compound  symmetry  case  method  remark  result
a-In–Ga–Zn–O with cation ratio In:Ga:Zn = 1:2:1  -  In atom (bonded to 5 O; 3.81 Å from the defect) at an O vacancy holding one H (charge +1; as H on metal; the missing O was bonded to 2 Ga and 1 Zn; nearest metals Ga at 1.7 Å, Zn at 2.2 Å, Ga at 2.9 Å, Ga at 3.0 Å and Zn at 3.3 Å)  HSE06 on r²SCAN geometries  such values missed their lab check, which had only other elements; a learned potential made the glass; includes a lasting rearrangement of the glass  quadrupole coupling constant C_Q of ¹¹⁵In 96 MHz
beta-gallium oxide  C2/m  Hᵢ–Li_Ga complex, charge 0, spin 1/2, on the Ga site with 4 O at a mean 1.84 Å, about C1 symmetry, nucleus: Ga with 6 O at 1.92 to 2.08 Å, 2.0 Å from the atom with the most spin  HSE  the sign means little, as η is near 1  e²qQ/h for ⁶⁹Ga 9.51 MHz; quadrupolar asymmetry parameter η_Q 0.93